Within r2SCAN, a (100)-oriented half-Heusler titanium nickel stannide surface in F-43m, cubic (spin polarisation off) is found to have a surface energy of 2.04 J/m².
The (551) surface of Cs2CoF6 in Fm-3m (no spin) was studied in r2SCAN, where its work function equals 7.14 eV.
Within diffusion Monte Carlo on cohesion (with LDA's fixed nodes, against r2SCAN), Al2Te2Se in Imm2, orthorhombic is found to have a correction by diffusion Monte Carlo to the cohesive energy of 0.10 eV per atom.
Within r2SCAN+rVV10, GaLa8Sb5 in I-4, tetragonal is found to have a net magnetic moment of 0.00 μB per atom.